First-principles data

LDA run on Al4AsSb3 (space group P3m1), (11-20) surface, 6.4 Å film finished: electron affinity (EA) = 4.51 eV
LDA run on Al4InPAs4 (space group Cm), (010) surface, 4.0 Å film finished: electron affinity (EA) = 3.78 eV
HSEsol run on CoMg2Br6 (space group P-31m), two-dimensional structure, 1 layer finished: electron affinity (EA) = 4.20 eV
PBEsol run on Mg3S2Se (space group Cc), (010) surface, 18.3 Å film finished: electron affinity (EA) = 3.45 eV
r2SCAN run on MgZnTe2 (space group Pna21), (100) surface, 11.4 Å film finished: electron affinity (EA) = 3.12 eV
r²SCAN+SOC run on InBaLiCl6 (space group P312), (11-20) surface, 13.1 Å film finished: electron affinity (EA) = 3.91 eV
HSE06 run on HgCd2Se2Te (space group Cm), (010) surface, 4.4 Å film finished: electron affinity (EA) = 3.54 eV
rVV10 run on CdI2 (space group R-3m), sheet, 2 layers finished: electron affinity (EA) = 4.26 eV
r²SCAN+rVV10 run on Mn2CdBr6 (space group P-31m), two-dimensional structure, 2 layers finished: electron affinity (EA) = 3.79 eV
HSE06 run on cubic CeO2, (111) surface, 15.6 Å film finished: electron affinity (EA) = 3.68 eV; vs measured: CeO2 (Fm-3m): electron affinity = 4 eV (from conduction band minimum versus vacuum)
HSE06 run on Ga2In3As2Sb3 (space group I-4m2), (100) surface, 6.6 Å film finished: electron affinity (EA) = 4.43 eV
vdW-DF2 run on HfPbO3 (space group R-3), (11-20) surface, 11.3 Å film finished: electron affinity (EA) = 3.12 eV